Simulation summary

*RuOF4 → *RuOF3 + *F on Ru(0001) predosed with zinc to 15.7 atoms nm⁻² (surface cell area 1.02 nm²) was studied in rev-vdW-DF2 (remark: the barrier may be far too high, as the path may not begin at the reactant's lowest pose), where its Ru-F distance in the transition state (breaking bond) equals 2.10 Å, its magnitude of the transition state's imaginary frequency (rigid slab) equals 348 cm-1, its net Bader charge on the adsorbate in the transition state equals -2.23 e and its zero-point correction to the forward barrier equals -0.04 eV.